r2SCAN predicts that Mo2CuTe2I [#187] has a bulk elastic modulus of 24 GPa.

PBE gives alpha-AlNa3H6 a bulk elastic modulus of 31 GPa.